First-principles data

Q: What does PET-OMAD-S (machine-learned potential) give for Al1 Ru1 Y1 (P-62m)?
A: The elastic constant C44 is 56.66 GPa, the Poisson's ratio (Hill average) is 0.336, the longitudinal speed of sound in a polycrystal is 5.060 km/s, the transverse speed of sound in a polycrystal is 2.517 km/s and the elastic Debye temperature is 319.1 K.

Q: What does PBEsol give for IrCoSi2 (P21)?
A: The formation energy is -0.67 eV per atom.